Calculated properties

indium antimonide-I (+2.4% [111] uniaxial strain, lateral dimensions fixed) was studied in DFT-PBEsol, where its calculated band gap equals 0.00 eV. As measured, unstrained InSb (sphalerite, F-43m) has a band gap of 0.18 eV (at Γ).
Within DFT-PBEsol, Sn2Si3 (Cm) (+2% biaxial strain in the (001) plane) is found to have an energy relative to the unstrained cell of 7.265 meV/atom and a mean in-plane stress, positive in tension of 2.244 GPa.
TiTaNbCo$_{9}$ (Amm2) (-4.5% [001] uniaxial strain, lateral dimensions fixed) was studied in DFT-PBE, where its mean distance to the nearest neighbour equals 2.436 Å, its shortest distance from Ti to its first shell of neighbours equals 2.428 Å and its longest distance from Ti to its first shell of neighbours equals 2.568 Å.
Ti$_{3}$Ta$_{5}$C$_{4}$ (P3m1) (uniaxial [0001] strain of -1%) was studied in DFT-PBEsol, where its energy relative to the unstrained cell equals 1.666 meV/atom and its uniaxial stress, positive in tension equals -3.683 GPa.